First-principles data

DFT-PBEsol predicts that a neutral Si-site vacancy (site 1 of 6) in Sn<sub>2</sub>Si<sub>6</sub>C<sub>7</sub>Ge [P3m1, #156] (48-atom simulation cell) has a mean outward relaxation of the nearest neighbours around the defect of 0.293 Å and a largest displacement magnitude among host-lattice atoms of 0.344 Å.
DFT (r2SCAN) predicts that a neutral Cu vacancy in Pt3CuAl4 [R3] (32-atom cell) has a mean outward relaxation of the nearest neighbours around the defect of -0.056 Å and a largest displacement magnitude among host-lattice atoms of 0.110 Å.
DFT-PBE predicts that a neutral Ir-site vacancy in SrIrO<sub>3</sub> [Cmcm, #63] (30-atom simulation cell) has a mean outward relaxation of the nearest neighbours around the defect of 0.241 Å and a largest displacement magnitude among host-lattice atoms of 0.499 Å.
DFT-PBEsol predicts that a neutral P-on-Li antisite in NaLiAsPN4 [I-4] (32-atom cell) has a mean outward relaxation of the nearest neighbours around the defect of 0.077 Å and a largest displacement magnitude among host-lattice atoms of 0.369 Å.